Task: estimate the PBEsol on HSE06 geometries result for Mg on Ga's site in wurtzite GaN (P63mc) (charge 0, spin 1/2, about C1 symmetry, nucleus: Ga with 4 N at 1.91 to 1.96 Å, 3.8 Å from the atom with the most spin, mean of 2 alike) (remark: may not be the lowest state of this charge; the cell is far too small for this state; not a gapped ground state in this method; the isotropic part lacks core polarization).
Answer: gallium-69 contact hyperfine constant -12.8 MHz and Ga-69 dipolar hyperfine constant A_dip (A∥ = A_iso + 2A_dip) 0.84 MHz